First-principles data

[r²SCAN+rVV10] unsupported 8-cation-layer HfO2 (-101) slab cleaved from the monoclinic P21/c phase, with 5 H2O taken up on each face per 35 Å² cell (remark: this method missed its lab check): E_surf (mean of both faces, relative to the crystal and free H2O at 0 K) = -0.9 J/m2, E_ads per H2O on the clean slab (negative if exothermic) = -1.199 eV
[DD-RSH-CAM] monoclinic arsenic triselenide (space group No. 14), magnesium replacing arsenic, on the 4e site with 3 Se neighbours at a mean 2.42 Å (remark: this method missed its lab check): ε(+1/−1) − E_v = 0.74 eV, E_c − ε(+1/−1) = 1.44 eV
[r²SCAN-D4/SMD//B3LYP-D4] B–O scission in [B(OH)3-OH]⁻(aq) by HF(aq), 3 further explicit waters, etchant at 1 mol/L, dissociative path (remark: this method missed its lab check; the change with temperature is unreliable): per-bond log10 TST rate (rate in s⁻¹) for 1 M etchant at T = 80 °C = 8.4
[transition-state theory on r²SCAN+rVV10] H monomer on Ag(111) (remark: this method missed its lab check on barriers; only a scale, as the barrier is under 3 kT): rate constant k_hop(250 °C) per path, easiest direction = 1.1e+12 s⁻¹, rate constant k_hop(400 °C) per path, easiest direction = 1.9e+12 s⁻¹
[HSE06 on r²SCAN geometries] amorphous form of InGaZnO4, H atom (neighbours Zn at 1.66 Å (which has 3 O), In at 2.03 Å (5 O); nearest O at 2.49 and 2.69 Å) at an O vacancy holding one H (charge -1; as H on metal; the missing O was bonded to 2 In and 2 Zn; nearest metals Zn at 1.6 Å, Zn at 2.2 Å, In at 2.3 Å, In at 2.6 Å and Zn at 3.1 Å) (remark: such values missed their lab check, which had only other elements; a learned potential made the glass; it may ionize in a larger cell; metals trap two of the electrons, and in HSE06 such forms are almost never as stable as charge +1; includes a lasting rearrangement of the glass): nuclear quadrupole coupling constant C_Q of ²H = 0.047 MHz, EFG asymmetry parameter η = 0.67
[r²SCAN+rVV10] slab model of the tetragonal Hf0.5Zr0.5O2 (001) surface (P42/nmc, free-standing, 6 cation layers), indexed on a 3.6 × 3.6 × 5.2 Å cell, Hf and Zr in alternate planes, with 1 × (O added as a peroxide) on each face per 26 Å² cell (remark: not checked against measurements): average surface M–O_2c bond length = 2.01 Å, mean Bader charge q_B of μ_2-O at the surface = -1.22 e, average surface M–O_4c bond length = 2.23 Å, mean Bader charge q_B of μ_4-O at the surface = -1.33 e, mean bond length of peroxide O bound to 2 cations (at the surface) = 2.21 Å, mean Bader charge of peroxide O bound to 2 cations (at the surface) = -0.69 e
[HISS + transition-state theory with a kT/h prefactor] V_N near the SiO2/GaN(1-100) interface, 1.7 Å into the GaN from interface 1, total charge +2, reaction: H in the N vacancy → the vacancy + H on a nearby anion (remark: one path at one site in one model; not checked against measurements): lg(k_f/s⁻¹), ZPE-corrected, at 125 °C = -11.2, lg(k_f/s⁻¹), ZPE-corrected, at 400 °C = -1.1, log10(k_rev/s⁻¹) with zero-point energy correction at 125 °C = -8.2, log10(k_rev/s⁻¹) with zero-point energy correction at 400 °C = 0.6
[HSE06 on r²SCAN+rVV10 geometries] wurtzite Al0.67Sc0.33N with 8.33% La on the cation sublattice, (0001) film at -1% biaxial strain, one quasi-random Al28Sc16La4N48 cell, uniform polarization reversal through the layered hexagonal structure: computed electronic band gap (at the transition state) = 2.2 eV